Simulation summary

PBEsol on r2SCAN+rVV10 geometries run on (0001)-oriented wurtzite AlN between shorted (001)-oriented chromium electrodes, 8 cation planes thick, bcc Cr strained to fit the film, abrupt single-domain model (remark: not checked against measurements; sensitive to spin) finished: internal electric field along the film normal (positive along the polarization) = 0.1 MV/cm
r2SCAN+rVV10 run on short-circuited W(110)/Pca2_1-Hf₀.₅Zr₀.₅O₂(001)/W(110) heterostructure, 8 cation planes thick, ordered alloy, bcc W strained to fit the film, single domain, polarization counted from cubic fluorite, with Sn in place of all the outermost cations at its top interface, polarized away from the top interface (remark: not checked against measurements; an interface reacted) finished: internal electric field along the film normal (positive along the polarization) = -1.2 MV/cm
self-consistent HSE06 on r2SCAN+rVV10 geometries run on short-circuited CoAl/BaTiO₃/CoAl (001) heterostructure with Co-terminated CoAl and with BaTiO₃ in the tetragonal P4mm phase, 17 cation planes thick, ending in TiO2, CsCl-type CoAl strained to fit the film, abrupt single-domain model (remark: not checked against measurements; carriers spilled into the film in r2SCAN+rVV10, so barriers and fields reflect a pinned band edge, not the interface; a hybrid is unreliable in the metal) finished: internal electric field along the film normal (positive along the polarization) = -2.2 MV/cm
RPBE on r2SCAN+rVV10 geometries run on short-circuited Mo(110)/Pca2_1-Hf₀.₅Zr₀.₅O₂(001)/Mo(110) heterostructure, 8 cation planes thick, ordered alloy, bcc Mo strained to fit the film, abrupt single-domain model, polarization counted from cubic fluorite, with Zn in place of all the outermost cations and 1 O removed for each outermost cation at its top interface, polarized toward the top interface (remark: not checked against measurements; the film became distorted at an interface) finished: internal electric field along the film normal (positive along the polarization) = 0.4 MV/cm
PBEsol on r2SCAN+rVV10 geometries run on a shorted capacitor of tetragonal (P4mm) PbTiO3 (001) on SrO-ended SrRuO3(001) and under Ag(001), 17 cation planes thick, ending in TiO2, cubic perovskite SrRuO3 and fcc Ag strained to fit the film, abrupt single-domain model, polarized away from the top interface (remark: not checked against measurements; the top electrode is strained by up to 5.0%; sensitive to the k-mesh; carriers spilled into the film in r2SCAN+rVV10, so barriers and fields reflect a pinned band edge, not the interface) finished: internal electric field along the film normal (positive along the polarization) = -3.5 MV/cm
LDA on r2SCAN+rVV10 geometries run on Ag(001)/P4mm-KNbO₃(001)/Ag(001) junction in short circuit, 17 cation planes thick, ending in NbO2, fcc Ag strained to fit the film, started as one domain, polarity named as it started (remark: not checked against measurements; the film split into two opposed domains, so its polarization and field are only means; sensitive to the k-mesh; carriers spilled into the film in r2SCAN+rVV10, so barriers and fields reflect a pinned band edge, not the interface; rough, as the potential in the film isn't linear) finished: internal electric field along the film normal (positive along the polarization) = 0.1 MV/cm
LDA on r2SCAN+rVV10 geometries run on shorted thin-film capacitor of wurtzite-structured Al₀.₆₇Sc₀.₃₃N(0001) with Ti-terminated TiN(111) as top and bottom electrodes, 8 cation planes thick, ordered alloy with zigzag chains of the rarer cation, rock-salt TiN strained to fit the film, single domain, with 1/3 O added for each outermost cation at its top interface, polarized away from the top interface (remark: not checked against measurements; the electrode is strained by up to 5.6%; an interface reacted; sensitive to spin; carriers spilled into the film in r2SCAN+rVV10, so barriers and fields reflect a pinned band edge, not the interface) finished: internal electric field along the film normal (positive along the polarization) = 10.5 MV/cm
PBEsol on r2SCAN+rVV10 geometries run on (0001)-oriented wurtzite Al₀.₆₇Sc₀.₃₃N between shorted (110)-oriented molybdenum electrodes, 8 cation planes thick, ordered alloy with zigzag chains of the rarer cation, bcc Mo strained to fit the film, abrupt single-domain model, with Al in place of all the outermost cations at its top interface, polarized toward the top interface (remark: not checked against measurements) finished: internal electric field along the film normal (positive along the polarization) = 2.2 MV/cm